First-principles data

Crystal  Symmetry  Case  Theory  Calculated VBM–CBM gap [eV]
orthorhombic TiZr2N  Immm, No. 71  -  HSE  0.0
tetragonal AgCaSr  I4mm, No. 107  (110)-oriented surface, d_slab = 10.7 Å  N12-SX  0.0
tetragonal Ga2Ni2Ba  I4/mmm, No. 139  (100)-oriented surface, d_slab = 6.2 Å  HSEsol  0.0
orthorhombic Au2CsAs  Cmcm, No. 63  -  GGA-PBEsol  0.8
tetragonal FeCuSb  P4/nmm, No. 129  (100)-oriented surface, d_slab = 3.8 Å  PBEsol+DMFT  0.0
MgZnSiO4  Cm  -  r²SCAN  3.0
HfCoAl  P-62m  -  HSE  0.0
InGa2Sb3  Cmc21  (110) surface, 8.6 Å film  HISS+SOC  1.5